Simulation summary

SiMe4 adsorbed on a free monolayer of WSe2, undissociated, 0.66 molecules/nm²
functional: r2SCAN+rVV10
remark: not checked against measurements
adsorption energy (negative if bound): -0.35 eV

2H-AlN, Ru dopant on an Al site, 1 × 10^20 defects per cm^3, each with charge -2 and 3 unpaired electrons, no scattering by free carriers, mean over crystal directions
functional: PBEsol (partly with r2SCAN force constants) + T-matrix and Boltzmann transport
remark: the same calculation in r2SCAN missed its lab check on dopants that give free carriers; leaves out scattering by the defect's spin or reorientation
lattice thermal conductivity at 300 K (with only the defect's mass change): 140 W/(m K)

ferroelectric o-phase (Pca21) Hf0.5Zr0.5O2 (001) layer between two grounded Mo (110) contacts, 8 cation planes thick, ordered alloy, bcc Mo strained to fit the film, abrupt single-domain model, polarization counted from cubic fluorite, polarized from bottom to top, with one O moved from the film's outermost layer into the electrode at the top interface, one per 79 Å², neutral cell
functional: PBEsol on r2SCAN+rVV10 geometries
remark: the same calculation in r2SCAN+rVV10 missed its lab check
energy to move that O into the electrode: 2.11 eV

the reaction Ru(chd)(CO)3* → Ru(CO)3* + chd* on Ru(0001) precovered with 7.5 CO per nm², 1.59 nm² cell, chd: 1,3-cyclohexadiene
functional: harmonic transition-state theory on RPBE//rev-vdW-DF2
remark: the barrier may be too high, as the path starts above the reactants' lowest state; the path may rise further; only an estimate, as no saddle converged; may be too fast, as any rise to the separated fragments isn't counted; the reactant is unbound in this method, so this means little
log10 of the forward rate constant in s⁻¹ (200 °C): -17.9
log10 of the forward rate constant in s⁻¹ (300 °C): -12.4
log10 of the forward rate constant in s⁻¹ (400 °C): -8.5

a-InGaO (In:Ga = 1:5), Ga atom (bonded to 4 O; 3.98 Å from the defect) at an O vacancy (charge +2; the missing O was bonded to 3 Ga; nearest metals Ga at 2.2 Å, Ga at 2.6 Å, Ga at 2.9 Å, Ga at 3.1 Å and Ga at 3.1 Å)
functional: LAK on r2SCAN geometries
remark: such values missed their lab check; a learned potential made the glass
quadrupole coupling C_Q of ⁷¹Ga: -17.3 MHz

antipolar orthorhombic (Pbca) ZrO2 doped with 6.25 cat.% Mg, charge-compensated by oxygen vacancies on 3.12% of the O sites, film constrained in plane to the (001) net of the polar phase, biaxially strained by -2%, own lowest-energy orientation, alloy modeled by one Zr30Mg2O62 SQS
functional: r2SCAN+rVV10
remark: not checked against measurements
energy relative to the monoclinic film: -13.0 meV per formula unit

wurtzite GaN (space group P63mc), In on Ga's site next to Mn on Ga's site, charge -1, spin 5/2, about Cs symmetry, nucleus: In with 4 N at 2.08 to 2.11 Å, part of the defect, 3.21 Å from the atom with the most spin
functional: DD-PBE0 on HSE06 geometries
quadrupole coupling eQVzz/h of ¹¹⁵In: -74.8 MHz
net spin on the atom (in its Voronoi cell): 0.007 electrons

amorphous multicomponent oxide with In, Ga and Zn cations in a mole ratio of 1:4:1, O atom (bonded to 1 In and 2 Ga; to 1 In, 1 Ga and 1 Zn without the defect; 3.44 Å from the defect) at interstitial H (charge -1; as a hydroxyl; nearest metals Zn at 2.4 Å, Ga at 2.5 Å, Zn at 2.6 Å, Ga at 2.6 Å and In at 3.1 Å)
functional: LAK on r2SCAN geometries
remark: such values missed their lab check; a learned potential made the glass; metals trap two of the electrons, and in HSE06 such forms are almost never as stable as charge +1; includes a lasting rearrangement of the glass
quadrupole coupling C_Q of ¹⁷O: 5.70 MHz